Simulation summary

crystal; system; method; remark; shortest Ir-Si distance (adsorbate Ir, surface Si) [angstrom]; minimum Ir-Ir bond length between adsorbate and surface [angstrom]; shortest Cl-Si distance (adsorbate Cl, surface Si) [angstrom]; largest Ir-Cl bond length inside the adsorbate [angstrom]
IrCl3 adsorbed on Si-terminated IrSi(011) (axes b < a < c) precovered with 12.7 H per nm²; 1.57 nm² cell; rev-vdW-DF2; it may split as it lands; 2.28; 2.88; 2.21; 2.45